PBEsol gives Si: silicon with 2 C and 1 O added, and 1 Si removed, structure 19d19f an energy relative to the initial configuration of -1.41 eV.